gas-phase ion-pair formation e⁻ + MnCp(CO)2(OH2) → MnCp(CO)2⁻ + H2O⁺ + e⁻ / ωB97M-V//ωB97X-D3(BJ) (remark: not checked against measurements; the double hybrid and the other functionals disagree) / thermochemical threshold at 0 K 11.83 eV
near-interface Si_C defect in SiO$_{2}$/4H-SiC(1$\bar{1}$00), 2.1 Å into the 4H-SiC from interface 2, at a site bonded to 4 Si, Fermi level at the VBM of 4H-SiC, against Si and graphite / HISS (remark: one site in one model; includes a wider rearrangement of the stack; its rebonding leaves an atom further out short of a bond; not converged with the cell's size; not checked against measurements) / defect formation energy in charge state +4 1.86 eV
Ge-Ge bond cleavage by HF in the germanium cluster model Ge(GeH$_{3}$)(OH)$_{2}$-GeH$_{3}$ in water, no additional explicit waters, 1 M etchant, direct pathway without adduct formation / ωB97M-V/SMD//B3LYP-D4 (remark: this method missed its lab check; ωB97M-V's barriers for Ge and SiGe are far above those from measured etch rates) / activation free energy at 25 °C (largest rise from the reactants or any earlier minimum) 179.4 kJ mol⁻¹ / per-bond log10 TST rate (rate in s⁻¹) for 1 M etchant at T = 25 °C -18.6 / base-10 logarithm of the second-order rate constant per bond in L/(mol·s) from the Eyring equation at 25 °C and infinite dilution -18.0
a free-standing (001) film of 6 cation layers cut from antipolar orthorhombic (Pbca) Hf0.5Zr0.5O2, indexed on a 10.0 × 5.2 × 5.1 Å cell, Hf and Zr in alternate planes, with 2 HF taken up on each face per 53 Å² cell / one-shot HSE06 on r²SCAN+rVV10 orbitals and geometries (remark: not checked against measurements) / surface energy per unit area (mean of both faces, relative to the crystal and free HF at 0 K) 0.09 J/m^2 / E$_{form}$ from bulk monoclinic P21/c and free molecular HF at 0 K 78.6 meV per cation / total energy of the corresponding bulk phase relative to the bulk m-phase (P21/c) 55.1 meV per cation
reaction Ir(CH$_{3}$C(O)CHC(CH$_{2}$)O)(acac)2* → Ir(acac)2* + CH$_{3}$C(O)CHC(CH$_{2}$)O* on Ir(100), acac: acetylacetonate / rev-vdW-DF2 (remark: this method missed its lab check; the barrier may be too low, as DFT didn't follow the whole path) / reaction barrier measured from the adsorbed reactant 0.77 eV
clean Mo(100) + 10.1 F/nm², recoil ejection of F from the surface, T = 0 K, cell area A = 0.79 nm², outward recoil ⊥ surface, outermost F bound to 2 substrate Mo atoms / r²SCAN molecular dynamics (remark: not checked against measurements) / outward E$_{kin}$ of F after escape (estimate for 5.968 eV recoil) 0.33 eV / outward E$_{kin}$ of F after escape (estimate for 7.941 eV recoil) 2.27 eV
cubic Sc2O3 (space group Ia-3), Mg on Sc's site next to Mg on Sc's site, in its lowest form at each charge / r²SCAN (remark: not checked against measurements) / minimum principal component of the elastic dipole tensor for q = 0 (positive = expansive) -9.4 eV / middle principal value of the elastic dipole tensor P$_{ij}$ at q = 0 (positive = expands the crystal) -1.2 eV / elastic dipole tensor, max. principal value (q = 0, > 0 for expansion) 2.8 eV
intermediate local minimum on the potential energy surface of the gas-phase protolysis PtF$_{6}$ + CH$_{3}$OH → Pt(CH$_{3}$O)F$_{5}$ + HF, triplet, whose only reacting bonds are the old Pt-F and the new H-F / ωB97X-D3(BJ) / d(H–F) for the bond formed by the reaction 0.95 angstrom / H-F MBO (bond formed on reaction) 0.89
Hf(HI)NI3* formation from Hf(NH)I4* on Hf/N-terminated HfN(100) / RPBE//rev-vdW-DF2 (remark: the path's real top is probably higher; only an estimate, as no saddle converged) / reaction barrier measured from the adsorbed reactant 2.03 eV
aluminum nitride (space group #186), N interstitial at the c-type screw TD, b = [0001], u = [0001], lowest-energy core of those found, linear defect density 1/(10.0 Å) / r²SCAN (remark: this method missed its lab check in Si) / binding energy to the dislocation in charge state -1 (positive = attractive) 5.01 eV / binding energy to the dislocation in charge state +1 (positive = attractive) 5.09 eV / binding energy to the dislocation in charge state 0 (positive = attractive) 4.65 eV
bare HfO$_{2}$($\bar{1}$11) in the monoclinic phase, reaction Si2H6 → SiH3* + SiH3* (dissociative adsorption), simulation box cross-sectional area: 1.31 nm2 / HSE06-D3(BJ)//r²SCAN+rVV10 / calculated HOMO–LUMO gap of the thin slab before reaction (including surface states) 5.62 eV / ε$_{HOMO}$ of the starting slab relative to the vacuum level -7.55 eV / lowest unoccupied energy level of the starting slab with respect to vacuum -1.94 eV / calculated HOMO–LUMO gap of the thin slab with adsorbed reaction products (including surface states) 3.83 eV
short-circuited Ru(0001)/HfO$_{2}$(100)/Ru(0001) capacitor with a tetragonal (P42/nmc) film, 8 cation planes thick, clamped to the polar phase's lattice, pseudocubic indices, fourfold axis in the plane along the polar phase's long axis, hcp Ru strained to fit the film, abrupt single-domain model, at the wider of its two interfaces / r²SCAN+rVV10 (remark: not checked against measurements; the electrode is strained by up to 6.4%; the film's middle turned polar; the film reconstructed here) / interfacial O–Ru contact density (O in the film, Ru in the electrode) 15.3 per nm² / d$_{min}$(O_film–Ru_electrode) 2.04 angstrom / average O(film)–Ru(electrode) contact distance 2.15 angstrom / interfacial Hf–Ru contact density (Hf in the film, Ru in the electrode) 25.5 per nm² / d$_{min}$(Hf_film–Ru_electrode) 2.90 angstrom / average Hf(film)–Ru(electrode) contact distance 3.39 angstrom